DFT (PBE) gives the TaNbC2 (11-20) surface (P-6m2) (7.4 Å thick film) a surface energy of 2.29 J/m2.
DFT (PBEsol) predicts that the Cd2SSe (11-20) surface (P3m1) (8.4 Å thick film) has a surface energy of 0.33 J/m2.
SevenNet-l3i5 (machine-learned potential) predicts that the lacunar spinel Mo4GaSe8 (0 0 1) surface (5.1 Å thick film) has a surface energy of 0.24 J/m2.
PET-OMat-S (machine-learned potential) gives the (10-10) surface of CdSn2Te3 (P-3m1) (7.8 Å film) a surface energy of 0.22 J/m2.
PET-OMat-S (machine-learned potential) predicts that the Mg2Zn3Te5 (0 1 0) surface (R3m) (4.4 Å thick film) has a surface energy of 0.20 J/m2.
DFT (r2SCAN) gives the HfSiO4 (0 1 0) surface (Cmmm) (9.8 Å thick film) a surface energy of 1.66 J/m2.
DFT (PBEsol) predicts that the ScAl3N4 (11-20) surface (P3m1) (8.0 Å thick film) has a surface energy of 1.85 J/m2.
PBEsol+U gives the rock-salt ZnO (1 1 0) surface (Fm-3m) (10.7 Å thick film) (remark: doubtful: it includes the strain energy of another functional's geometry) a surface energy of 1.66 J/m2.
PW91 gives the RuIr (11-20) surface (R-3m) (6.8 Å thick film) a surface energy of 3.11 J/m2.
PET-OMat-S (machine-learned potential) gives the YAl2N3 (1 1 0) surface (Cmc21) (5.0 Å thick film) a surface energy of 1.50 J/m2.
WC gives the simple cubic Ge (1 1 1) surface (9.2 Å thick film) a surface energy of 0.99 J/m2. Experiment gives Ge (Fd-3m) a surface energy of 1.06 J/m² ((111) face, specific surface energy of cleavage plane, near liquid nitrogen temperature).
DFT (LDA) gives the WGeSi (1 1 0) surface (I4mm) (11.5 Å thick film) (remark: doubtful: it includes the strain energy of another functional's geometry) a surface energy of 2.33 J/m2.
SevenNet-l3i5 (machine-learned potential) predicts that the (10-10) surface of anti-CdI2-type Ti2O (P-3m1) (10.3 Å film) has a surface energy of 1.52 J/m2.
DFT (PBEsol) predicts that the (0001) surface of Nb3Te4 (P63/m) (5.4 Å film) has a surface energy of 0.88 J/m2.
PBE+D3 predicts that the Ge2N2O (0 1 0) surface (Cmc21) (11.6 Å thick film) (remark: doubtful: it includes the strain energy of another functional's geometry) has a surface energy of 1.59 J/m2.
DFT (LDA) gives the ScInN2 (11-20) surface (R-3m) (11.5 Å thick film) (remark: doubtful: it includes the strain energy of another functional's geometry) a surface energy of 2.44 J/m2.
DFT (PBE) gives the AuCu3-type YSn3 (1 1 1) surface (Pm-3m) (13.4 Å thick film) (remark: doubtful: it includes the strain energy of another functional's geometry) a surface energy of 0.39 J/m2.
DFT (PBEsol) predicts that the rock-salt GeTe (1 0 0) surface (18.0 Å thick film) (remark: doubtful: it includes the strain energy of another functional's geometry) has a surface energy of 0.22 J/m2.
DFT (PBEsol) predicts that the WSiC2 (11-20) surface (R3m) (9.3 Å thick film) has a surface energy of 2.19 J/m2.
DFT (PBE) gives the Al3Sn (1 0 0) surface (I4/mmm) (4.3 Å thick film) (remark: doubtful: it includes the strain energy of another functional's geometry) a surface energy of 0.53 J/m2.
EAM (force field) gives the CoNiCu (1 0 0) surface (Imm2) (3.7 Å thick film) a surface energy of 2.05 J/m2.
MACE-MPA-0 (machine-learned potential) gives the Ga2AlP3 (11-20) surface (P3m1) (5.8 Å thick film) a surface energy of 0.77 J/m2.
DFT (PBEsol) gives the MnP-type NiSi (1 0 0) surface (10.4 Å thick film) (remark: doubtful: it includes the strain energy of another functional's geometry) a surface energy of 2.42 J/m2.
SevenNet-0 (machine-learned potential) gives the marcasite FeTe2 (0 1 0) surface (Pnnm) (18.8 Å thick film) a surface energy of 0.57 J/m2.